Q: What does DFT (PBEsol) give for L12 Ga3Sc (r2SCAN-optimized geometry)?
A: The ρ₀ × λ, isotropic constant electron mean free path is 9.05 ×10⁻¹⁶ Ω m².

Task: estimate the HSE06 on r2SCAN geometries result for an O atom (neighbours Ga at 1.82 Å (which has 4 O), Ga at 1.86 Å (4 O), Zn at 2.02 Å (4 O); 2.41 Å from the defect) at an O vacancy (charge +2; the missing O was bonded to 3 Ga and 1 Zn; nearest metals Ga at 2.1 Å, Zn at 2.3 Å, Ga at 2.4 Å, Ga at 2.4 Å and Ga at 3.1 Å) in low-density amorphous InGaZnO4 (5.53 g/cm³) (remark: such values missed their lab check; a learned potential made the glass).
Answer: oxygen-17 quadrupolar coupling C_Q 5.76 MHz and EFG asymmetry parameter η 0.58